Simulation summary

When the band of the symmetric Si-H stretch of SiH3 bonded to Si (one mode per cell) at the reacting site after the step SiH3Cl(g) → SiH3* + Cl* (at the two atoms of one dimer (bare Si and bare Si)) on otherwise H-passivated Si(001)-(2×1) surface (in-plane cell area of 2.4 nm²) is calculated with PBEsol (remark: not checked against measurements; the product may have lower forms; rough, from few k-points), the IR band intensity per simulation cell (sum over both field directions parallel to the surface) is 55 km/mol.